First-principles data

| Crystal | Case | Method | Remark | Result |
|---|---|---|---|---|
| interstitial H near the interface of HfO2 on Ge(001) | 1.2 Å into the Ge from interface 2, the lower (001) face of Ge against HfO2, bonded to 1 O at charge +1, bonded to 1 O at charge -1 | HISS | one site in one model; a metastable level in HSE06; includes a wider rearrangement of the stack; the H stays a proton, with its electrons on the stack's own atoms; its depth differs with its charge; the same calculation in HSE06 missed its lab check | thermodynamic transition level ε(0/-1) relative to the Ge valence band maximum 0.62 eV |
| normal Ge–Ge bond with one extra H near the interface of Ge(001) with nitrided GeO<sub>2</sub> | 1.1 Å from interface 2 on the Ge side | DFT-HSE06 | one site in one model; a metastable level; the passivant doesn't stay bonded at the defect; the defect moves or rebonds away from this site; its depth differs with its charge; this method missed its lab check | thermodynamic transition level ε(0/-1) relative to the Ge valence band maximum 0.35 eV |
| a Si vacancy near the interface of pseudomorphic Ge on Si(001) | 4.8 Å into the Si from interface 1, at a site bonded to 4 Si | DFT-HSE06 | one site in one model; one charge is only metastable; this method missed its lab check | thermodynamic transition level ε(0/-1) relative to the Ge valence band maximum -0.20 eV; (0/-1) charge transition level below the CBM of Ge 0.65 eV; thermodynamic transition level ε(0/-1) relative to the Si valence band maximum 0.76 eV; (0/-1) charge transition level below the CBM of Si 0.37 eV; thermodynamic transition level ε(-1/-2) relative to the Ge valence band maximum -0.10 eV; (-1/-2) charge transition level below the CBM of Ge 0.55 eV |
| interstitial H near the interface of Al2O3 on Ge(001) | 0.3 Å into the Ge from interface 2, the lower (001) face of Ge against Al2O3, bonded to 1 O at charge +1, bonded to 1 O at charge -1 | HISS | one site in one model; one charge is only metastable; its rebonding leaves an atom further out short of a bond; the H stays a proton, with its electrons on the stack's own atoms; its depth differs with its charge; the same calculation in HSE06 missed its lab check | thermodynamic transition level ε(0/-1) relative to the Ge valence band maximum -1.33 eV |
| interstitial H near the interface of SiO2 on Ge(001) | 5.6 Å into the amorphous SiO2 from interface 2, bonded to 1 O at charge +1, bonded to 1 Si at charge -1 | DFT-r2SCAN | one site in one model; one charge is only metastable; its depth differs with its charge; the same calculation in HSE06 missed its lab check | thermodynamic transition level ε(+1/0) relative to the Ge valence band maximum 1.72 eV; thermodynamic transition level ε(+1/-1) relative to the Ge valence band maximum 0.78 eV |